monoclinic CuZn2AsO6 in C2/c, monoclinic / r2SCAN / average Cu Bader charge 1.35 e / average Zn Bader charge 1.38 e / average As Bader charge 2.87 e / average O Bader charge -1.16 e
triclinic C17H12ClNO2 in P-1, triclinic / r2SCAN+rVV10 / average C Bader charge 0.13 e / average H Bader charge 0.15 e / average O Bader charge -1.24 e / average N Bader charge -1.36 e / average Cl Bader charge -0.27 e
triclinic NaBaP3O9·3H2O in P-1, triclinic / r2SCAN / average Na Bader charge 0.91 e / average Ba Bader charge 1.73 e / average H Bader charge 0.62 e / average P Bader charge 3.85 e / average O Bader charge -1.49 e
tetragonal Rh-Zn-Al compound Rh4Zn3Al in P4/mmm, tetragonal / r2SCAN / average Rh Bader charge -0.87 e / average Zn Bader charge 0.46 e / average Al Bader charge 2.10 e
tetragonal ZrSiAs in P4/nmm, tetragonal / r2SCAN / average Zr Bader charge 1.61 e / average Si Bader charge -0.58 e / average As Bader charge -1.03 e
Rb3Pu(PO4)2 in C2/m / r2SCAN+U / average Rb Bader charge 0.88 e / average Pu Bader charge 2.25 e / average P Bader charge 3.85 e / average O Bader charge -1.57 e
monoclinic BaMo2O2(P2O7)2 in P21/c, monoclinic / r2SCAN+U / average Ba Bader charge 1.75 e / average Mo Bader charge 2.73 e / average P Bader charge 3.88 e / average O Bader charge -1.42 e
tetragonal Cs3VBr7 (cesium vanadium bromide) in P4/mbm, tetragonal / r2SCAN+U+rVV10 / average Cs Bader charge 0.86 e / average V Bader charge 1.76 e / average Br Bader charge -0.62 e
rhombohedral Cs2PbTa6Cl18 (cesium lead tantalum chloride) in R-3, rhombohedral / r2SCAN / average Cs Bader charge 0.89 e / average Pb Bader charge 1.38 e / average Ta Bader charge 1.44 e / average Cl Bader charge -0.65 e
tetragonal La2Rh3PtP4 (lanthanum rhodium platinum phosphide) in P-4m2, tetragonal / r2SCAN / average La Bader charge 1.60 e / average Rh Bader charge -0.34 e / average Pt Bader charge -0.58 e / average P Bader charge -0.40 e
MnAuZn4 in P6/mmm / r2SCAN / average Mn Bader charge 0.68 e / average Au Bader charge -0.96 e / average Zn Bader charge 0.07 e
Sr8Pt2Au3 in Cmmm / r2SCAN / average Sr Bader charge 1.25 e / average Pt Bader charge -2.32 e / average Au Bader charge -1.78 e